DFT results

crystal	space group	method	result
TaP2NCl12	C2/c	r²SCAN+rVV10	hole effective mass mh* at 7° from [001] 6.0 m0; effective hole mass along a direction tilted 7° from the normal to the b–c plane 39 m0
Mn3VSb2P6O24	R3	r²SCAN+U	basal-plane hole effective mass 4.7 m0; hole effective mass along the c axis 14 m0
C14H12CuN6NiO2	C2/c	r²SCAN+rVV10	hole effective mass along the c axis 1.4 m0
GdCeO2Br2	P4mm	r²SCAN+rVV10	basal-plane hole effective mass 27 m0
rubidium bichromate (Rb2Cr2O7)	P-1	r²SCAN	hole effective mass mh* at 3° from [001] 5.3 m0; effective mass of holes in a direction inclined at 16° to [1−10] 38 m0
NaZnAsO4·2H2O	P-1	r²SCAN	effective mass of holes in a direction inclined at 17° to [110] 10 m0; effective mass of holes in a direction inclined at 20° to [1−10] 17 m0; effective mass of holes at 6° to the ab-plane normal 39 m0
CoP2O6	C2/c	r²SCAN+U	hole effective mass mh* at 11° from [001] 39 m0; m*h,b 49 m0
C11H15ClN4	P21	r²SCAN+rVV10	m*h,b 11 m0; mh* (∥ a) 13 m0